DFT results

K2HfF4Cl2 (C2/m, no. 12) / GGA-PBEsol / incompressibility: 17 GPa